{"formula": "t-HfO2:Pr (P42/nmc) with 12.5% Pr on the cation sublattice and 3.12% charge-compensating V_O on the O sublattice", "case": "cell and ions relaxed to zero stress, single Hf28Pr4O62 SQS cell", "xc": "PBEsol", "remark": "not checked against measurements; the tetragonal cell is distorted, and is tetragonal only on average; the cell is held, and may deform if free", "average high-frequency dielectric constant ε_∞": 5.09}
{"formula": "P21/c-phase HfO2 with 25% Zr on cation sites, the dopants filling adjacent cation planes in turn, with the plane normal along the polar phase's b axis", "case": "relaxed lattice, Hf24Zr8O64 simulation cell", "xc": "r²SCAN+rVV10", "remark": "not checked against measurements", "average high-frequency dielectric constant ε_∞": 4.66}
{"formula": "monoclinic (P21/c) HfO2 with Y on 12.5% of the cation sites and compensating vacancies on 3.12% of the O sites, with the dopants clustered on neighbouring sites", "case": "relaxed lattice, Hf28Y4O62 simulation cell", "xc": "PBEsol", "remark": "not checked against measurements", "average high-frequency dielectric constant ε_∞": 4.79}
{"formula": "Sc-doped monoclinic HfO2 (P21/c) with Sc on 12.5% of cation sites and charge-compensating vacancies on 3.12% of O sites", "case": "cell and ions relaxed to zero stress, single Hf28Sc4O62 SQS cell", "xc": "LDA", "remark": "not checked against measurements", "average high-frequency dielectric constant ε_∞": 4.90}
{"formula": "polar Pca2₁ phase of ZrO2 with 3.12 cat.% Ga and 3.12 cat.% Ta", "case": "cell and ions relaxed to zero stress, single Zr30GaTaO64 SQS cell", "xc": "r2SCAN", "remark": "not checked against measurements", "average high-frequency dielectric constant ε_∞": 5.03}
{"formula": "ZrO2:Mn (Pca2₁, 6.25% cation-site substitution, 3.12% of O sites vacant for charge balance)", "case": "cell and ions relaxed to zero stress, single Zr30Mn2O62 SQS cell", "xc": "PBEsol", "remark": "not checked against measurements", "average high-frequency dielectric constant ε_∞": 5.53}
{"formula": "t-phase (P42/nmc) Hf0.5Zr0.5O2 with Al and Si dopants on 6.25% and 3.12% of the cation sites and compensating vacancies on 1.56% of the O sublattice", "case": "cell and ions relaxed to zero stress, single Zr15Hf14Al2SiO63 SQS cell", "xc": "HSE06", "remark": "not checked against measurements; the tetragonal cell is distorted, and is tetragonal only on average", "average high-frequency dielectric constant ε_∞": 4.40}
{"formula": "tetragonal HfO2 in P42/nmc with Si on 12.5% of cation sites, dopants filling adjacent cation planes in sequence, normal to b of the polar phase", "case": "relaxed lattice, Hf28Si4O64 simulation cell", "xc": "r2SCAN", "remark": "not checked against measurements", "average high-frequency dielectric constant ε_∞": 4.59}
{"formula": "ZrO2:Sn (12.5 cat%) in the monoclinic P21/c phase", "case": "cell and ions relaxed to zero stress, single Zr28Sn4O64 SQS cell", "xc": "PBEsol", "remark": "not checked against measurements", "average high-frequency dielectric constant ε_∞": 5.27}
{"formula": "Er-doped monoclinic Hf0.5Zr0.5O2 (P21/c) with Er on 18.8% of cation sites and charge-compensating vacancies on 4.69% of O sites", "case": "cell and ions relaxed to zero stress, single Hf13Zr13Er6O61 SQS cell", "xc": "r2SCAN", "remark": "not checked against measurements", "average high-frequency dielectric constant ε_∞": 4.49}
{"formula": "polar Pca2₁ phase of Hf0.5Zr0.5O2 with 12.5 cat.% In and 12.5 cat.% Ta", "case": "cell and ions relaxed to zero stress, single Hf12Zr12In4Ta4O64 SQS cell", "xc": "PBEsol", "remark": "not checked against measurements", "average high-frequency dielectric constant ε_∞": 5.41}
{"formula": "monoclinic (P21/c) ZrO2 with Al on 3.12% and Sc on 3.12% of cation sites and compensating vacancies on 1.56% of O sites", "case": "cell and ions relaxed to zero stress, single Zr30AlScO63 SQS cell", "xc": "PBEsol", "remark": "not checked against measurements", "average high-frequency dielectric constant ε_∞": 5.22}